| Compound | Space group | Case | Method | Remark | Result |
|---|---|---|---|---|---|
| Si | Fd-3m | Sb on Si's site at the Lomer edge dislocation, Burgers vector 1/2⟨110⟩, line along ⟨110⟩, glide plane (001), core structure: 5/7 ring, one defect per 15.4 Å of line | HSE06 on r2SCAN geometries | the same calculation in r2SCAN missed its lab check; the crystal between the cell's cores is strongly sheared | binding energy to the dislocation (positive if they attract, charge +1) 0.55 eV |
| GaAs | F-43m | Mg substituting for Ga at the Ga-core Lomer edge dislocation, Burgers vector 1/2⟨110⟩, line along ⟨110⟩, glide plane (001), core structure: 5/7 ring, one defect per 16.0 Å of line | HSE06 on r2SCAN geometries | the same calculation in r2SCAN missed its lab check in Si; includes the potential of a charged line, which depends on the cell; the crystal between the cell's cores is strongly sheared | binding energy to the dislocation (positive if they attract, charge -1) 0.42 eV |
| SiC | P6_3mc | interstitial Si at the Si core of the Frank partial of vacancy type, 4H polytype, Burgers vector 1/4[0001], line along ⟨11-20⟩, fault plane (0001), lowest core structure found, one defect per 12.3 Å of line | DFT (r2SCAN) | this method missed its lab check in Si; the core shifts or is rebuilt, so it depends on the defects' spacing | binding energy to the dislocation (positive if they attract, Fermi level at mid-gap, charge +1 at the core and +2 in the bulk) 5.90 eV; binding energy to the dislocation (positive if they attract, charge +2) 5.45 eV; binding energy to the dislocation (positive if they attract, charge +1) 6.72 eV; binding energy to the dislocation (positive if they attract, charge 0) 6.69 eV |
| Ir | Fm-3m | Ir interstitial at the 1/2⟨110⟩ edge dislocation, Burgers vector 1/2⟨110⟩, line along ⟨112⟩, glide plane (111), one defect per 9.4 Å of line | RPBE on PBEsol geometries | the same calculation in r2SCAN missed its lab check in other metals; may not be converged with the cell's size | binding energy to the dislocation (positive if they attract) 7.59 eV |
| Co | P6_3/mmc | Ru at an Co lattice site, (0001)⟨11-20⟩ edge dislocation,, Burgers vector 1/3⟨11-20⟩, line along ⟨1-100⟩, glide plane (0001), one defect per 8.7 Å of line | RPBE | the same calculation in r2SCAN missed its lab check in other metals | binding energy to the dislocation (positive if they attract) 0.19 eV |
| Pd | Fm-3m | substitutional Ag (Pd site) at the 1/2⟨110⟩ dislocation of edge character, Burgers vector 1/2⟨110⟩, line along ⟨112⟩, glide plane (111), one defect per 9.5 Å of line | RPBE on PBEsol geometries | the same calculation in r2SCAN missed its lab check | binding energy to the dislocation (positive if they attract) 0.13 eV |
| Ru | P6_3/mmc | carbon interstitial at an ⟨a⟩ edge dislocation with (0001) glide plane, Burgers vector 1/3⟨11-20⟩, line along ⟨1-100⟩, glide plane (0001), one defect per 9.3 Å of line | RPBE on PBEsol geometries | the same calculation in r2SCAN missed its lab check in other metals | binding energy to the dislocation (positive if they attract) 1.61 eV |
| GaN | P6_3mc | chromium on the gallium sublattice at a threading mixed dislocation with b = 1/3⟨11-23⟩, Burgers vector 1/3⟨11-23⟩, line along [0001], glide plane (1-100), lowest core structure found, one defect per 10.4 Å of line | HSE06 on r2SCAN geometries | the same calculation in r2SCAN missed its lab check in Si; may not be converged with the cell's size; the clean core glided as it trapped holes | binding energy to the dislocation (positive if they attract, Fermi level 1 eV above the valence band) 1.57 eV; binding energy to the dislocation (positive if they attract, Fermi level 2.79 eV above the valence band) 1.61 eV |